DFT results

Q: What does r2SCAN give for AgGaSeS [I2$_1$2$_1$2$_1$] (under biaxial strain of -2% in the (001) plane)?
A: The electron effective mass is 0.14 m0.

Q: What does PBEsol give for TiGeSiO6 [P2] (-3.6% uniaxial strain along [001], other dimensions held) (remark: doubtful)?
A: The electron effective mass is 3.68 m0.

Q: What does PBE+D3(BJ) give for Al$_3$B$_5$N$_8$ [Imm2]?
A: The electron effective mass is 0.58 m0.

Task: estimate the GLLB-SC result for Ge$_4$SSe$_3$ [Pm] (under uniaxial strain of -0.5% in the [001] direction).
Answer: electron effective mass 0.26 m0